* Y2Zn2TaN5 (#12): DFT-r2SCAN formation energy per atom -1.07 eV/atom
* BaMgMoO5 (#194): DFT-r2SCAN calculated density 4.42 g/cc, E_compound − E_competing phases 364 meV per atom, cohesive energy per atom 5.40 eV/atom